Calculated properties

## La2AgCuSi2 (P-6m2)
DFT-LDA results
DOS near EF (about ±0.2 eV): 0.454 states/eV per atom